First-principles data

DFT (r2SCAN) run on amorphous oxide of In and Ga in the atomic ratio 1:2, Ga atom (bonded to 5 O; 3.66 Å from the defect) at an O vacancy holding one H (charge -1; as H on metal; the missing O was bonded to 3 In and 1 Ga; nearest metals Ga at 1.8 Å, In at 2.2 Å, In at 2.4 Å, In at 2.7 Å and Ga at 2.8 Å) (remark: such values missed their lab check; a learned potential made the glass; metals trap two of the electrons, and in HSE06 such forms are almost never as stable as charge +1; includes a lasting rearrangement of the glass; the sign means little, as η is near 1) finished: quadrupole interaction constant C_Q of the ⁷¹Ga nucleus = 8.4 MHz, EFG asymmetry parameter η = 0.96
HSE06 on r2SCAN geometries run on amorphous oxide of In and Ga in the atomic ratio 1:5, Ga atom (bonded to 5 O; 3.51 Å from the defect) at an O vacancy (charge 0; the missing O was bonded to 4 Ga; nearest metals Ga at 1.5 Å, Ga at 2.0 Å, Ga at 2.3 Å, Ga at 2.4 Å and Ga at 3.3 Å) (remark: such values missed their lab check; a learned potential made the glass) finished: quadrupole interaction constant C_Q of the ⁷¹Ga nucleus = -22.7 MHz
HSE06 on r2SCAN geometries run on amorphous InGaZnO_x (In/Ga/Zn molar ratio 2/3/1), Ga atom (bonded to 4 O; 1.89 Å from the defect) at an O vacancy (charge +2; the missing O was bonded to 1 In, 1 Ga and 1 Zn; nearest metals Zn at 1.7 Å, Ga at 1.9 Å, In at 2.3 Å, Ga at 3.5 Å and Ga at 3.8 Å) (remark: such values missed their lab check; a learned potential made the glass; the sign means little, as η is near 1) finished: quadrupole interaction constant C_Q of the ⁷¹Ga nucleus = 14.1 MHz
HSE06 on r2SCAN geometries run on amorphous oxide of Ga and Zn in the atomic ratio 2:1, Ga atom (bonded to 4 O; 3.17 Å from the defect) at interstitial H (charge -1; as a hydroxyl; nearest metals Ga at 2.4 Å, Zn at 2.7 Å, Ga at 2.7 Å, Ga at 3.0 Å and Zn at 3.1 Å) (remark: such values missed their lab check; a learned potential made the glass; metals trap two of the electrons) finished: quadrupole interaction constant C_Q of the ⁷¹Ga nucleus = -23.3 MHz